Simulation summary

2H-niobium(IV) sulfide [#194] by rev-vdW-DF2 -> near-Fermi-level density of states (DOS, window half-width ≈ 0.4 eV) 0.713 states/eV per atom
Hf3Co2Ni2Si5 [Pmm2], neutral Hf vacancy (site 2 of 2), 24-atom cell by r2SCAN meta-GGA -> near-Fermi-level density of states (DOS, window half-width ≈ 0.4 eV) 0.439 states/eV per atom, spin polarisation in the vicinity of the Fermi level 2.01 %, net spin magnetization integrated over the cell 2.715 μB, largest local spin magnetic moment μ_spin 1.594 μB
Sn2Cu4AgPd [#6], neutral V_{Cu} (site 3 of 4), 32 atoms per supercell by GGA-PBEsol -> near-Fermi-level density of states (DOS, window half-width ≈ 0.4 eV) 0.324 states/eV per atom
Rh3Zr2Si [#166], As_{Si}, substituted fraction x = 1/4 by r²SCAN-L -> near-Fermi-level density of states (DOS, window half-width ≈ 0.4 eV) 0.741 states/eV per atom
ZnPt2Sc [#139], neutral Pt_{Zn}, 32 atoms per supercell by r²SCAN+rVV10 -> near-Fermi-level density of states (DOS, window half-width ≈ 0.4 eV) 0.277 states/eV per atom
AlPtHf [#190], Au_{Pt} (9-fold site), substituted fraction x = 1/12 by rVV10 -> near-Fermi-level density of states (DOS, window half-width ≈ 0.4 eV) 0.402 states/eV per atom
corundum-type dititanium trioxide, H_{O}, x_H = 4.17% by r²SCAN+rVV10 (remark: doubtful: the average over energy may be far from the value at the Fermi level itself, and can even change the other way) -> near-Fermi-level density of states (DOS, window half-width ≈ 0.4 eV) 0.444 states/eV per atom
Ag2Ti3 [#139] by r²SCAN+D3(BJ) -> near-Fermi-level density of states (DOS, window half-width ≈ 0.4 eV) 1.013 states/eV per atom
CaPdAuAl2 [Fmm2] by GGA-PBEsol -> near-Fermi-level density of states (DOS, window half-width ≈ 0.4 eV) 0.486 states/eV per atom
La8Ge5As [#82], neutral C_{i}, 28 atoms per supercell by optB88-vdW -> near-Fermi-level density of states (DOS, window half-width ≈ 0.4 eV) 0.620 states/eV per atom
Sc8SiAs3Te4 [#166], Cl_{Te} (site 1 of 2), substituted fraction x = 1/8 by HSE06 hybrid DFT -> near-Fermi-level density of states (DOS, window half-width ≈ 0.4 eV) 0.347 states/eV per atom
Hf3Te [#1], neutral V_{Te}, 32 atoms per supercell by GGA-PBEsol -> near-Fermi-level density of states (DOS, window half-width ≈ 0.4 eV) 0.755 states/eV per atom
MoV2Nb [#123] by r2SCAN meta-GGA -> near-Fermi-level density of states (DOS, window half-width ≈ 0.4 eV) 1.242 states/eV per atom
CoIrLaSi2 [#119] by GGA-PBEsol -> near-Fermi-level density of states (DOS, window half-width ≈ 0.4 eV) 0.570 states/eV per atom
Al3La9N2 [#164], Ga_{Al} (site 2 of 2), substituted fraction x = 1/6 by r²SCAN+SOC -> near-Fermi-level density of states (DOS, window half-width ≈ 0.4 eV) 0.807 states/eV per atom
YSi3 [I4/mmm], Hf substituting for Y (site 1 of 2), 12.5% Hf by WC -> near-Fermi-level density of states (DOS, window half-width ≈ 0.4 eV) 0.380 states/eV per atom
L12 TiAl3 [Pm-3m], Pd substituting for Ti, 1 in 8 by GGA-PBEsol -> near-Fermi-level density of states (DOS, window half-width ≈ 0.4 eV) 0.482 states/eV per atom
Ni4ZrP2 [#136], Nb_{Zr}, substituted fraction x = 1/4 by rev-vdW-DF2 (remark: doubtful: the average over energy may be far from the value at the Fermi level itself, and can even change the other way) -> near-Fermi-level density of states (DOS, window half-width ≈ 0.4 eV) 0.711 states/eV per atom
NiAl2O4 [Fd-3m], Zn substituting for Al, 1 in 16 by HSE06 hybrid DFT -> near-Fermi-level density of states (DOS, window half-width ≈ 0.4 eV) 0.051 states/eV per atom, spin polarisation in the vicinity of the Fermi level -97.88 %, net spin magnetization integrated over the cell 17 μB, largest local spin magnetic moment μ_spin 1.907 μB
Ga4Pt4Ca3 [#121], neutral V_{Ca} (site 2 of 2), 33 atoms per supercell by r2SCAN meta-GGA -> near-Fermi-level density of states (DOS, window half-width ≈ 0.4 eV) 0.373 states/eV per atom
LaMg4Ca3 [#123], neutral La_{Mg} (next to 4 Ca and 4 La), 32 atoms per supercell by GGA-PBEsol -> near-Fermi-level density of states (DOS, window half-width ≈ 0.4 eV) 0.951 states/eV per atom
PdLa2Si3 [#69], Y_{La} (next to 4 Pd and 8 Si), substituted fraction x = 1/8 by SCAN+rVV10 -> near-Fermi-level density of states (DOS, window half-width ≈ 0.4 eV) 0.411 states/eV per atom
PdIr2Zr [#123], Sc_{Zr}, substituted fraction x = 1/8 by HSE06 hybrid DFT -> near-Fermi-level density of states (DOS, window half-width ≈ 0.4 eV) 0.502 states/eV per atom
Fe4Nb2Zr2As3P [#6] by MS0 -> near-Fermi-level density of states (DOS, window half-width ≈ 0.4 eV) 0.613 states/eV per atom
W3Ta5 [#123] by DFT-LDA -> near-Fermi-level density of states (DOS, window half-width ≈ 0.4 eV) 0.900 states/eV per atom
PdHfSi [#157], neutral V_{Si} (next to 3 Hf and 6 Pd), 27 atoms per supercell by r²SCAN+rVV10+SOC (remark: doubtful: the average over energy may be far from the value at the Fermi level itself, and can even change the other way) -> near-Fermi-level density of states (DOS, window half-width ≈ 0.4 eV) 0.368 states/eV per atom
Al2CuNiRu2 [#99], neutral V_{Ru} (next to 8 Al, 1 Ni and 5 Ru), 24 atoms per supercell by HSEsol -> near-Fermi-level density of states (DOS, window half-width ≈ 0.4 eV) 0.584 states/eV per atom
B2 nickel monoaluminide, Nb_{Ni}, substituted fraction x = 1/16 by SOGGA -> near-Fermi-level density of states (DOS, window half-width ≈ 0.4 eV) 0.525 states/eV per atom
Ni2LaGeSb [#129] by GGA-PBEsol -> near-Fermi-level density of states (DOS, window half-width ≈ 0.4 eV) 0.531 states/eV per atom
VBa2S4 [#139], In_{V}, substituted fraction x = 1/5 by GGA-PBEsol -> near-Fermi-level density of states (DOS, window half-width ≈ 0.4 eV) 0.359 states/eV per atom, spin polarisation in the vicinity of the Fermi level 52.14 %, net spin magnetization integrated over the cell 2.806 μB, largest local spin magnetic moment μ_spin 0.619 μB
MgTaOs2 [P4/mmm] by r2SCAN meta-GGA -> near-Fermi-level density of states (DOS, window half-width ≈ 0.4 eV) 0.614 states/eV per atom, Hill shear modulus 105.3 GPa, VRH-averaged elastic modulus E 270.8 GPa, second-order elastic constant C11 380.8 GPa, second-order elastic constant C12 166.3 GPa, second-order elastic constant C13 137.9 GPa
BiBa3O [#221] by vdW-DF3-opt2 (remark: doubtful) -> near-Fermi-level density of states (DOS, window half-width ≈ 0.4 eV) 0.633 states/eV per atom